formula & symmetry & theory & result \\
\hline
MgGeAs2 & I-42d & r²SCAN-L & formation energy -0.34 eV per atom \\
V$_2$TaC$_2$ & R-3m & DFT (r2SCAN) & resistivity from phonons at 300 K (in the basal plane) 17.93 μΩ cm; resistivity from phonons at 300 K (along c) 16.03 μΩ cm; electron-phonon coupling constant λ 0.392; electrons' mean free path at 300 K 6.438 nm \\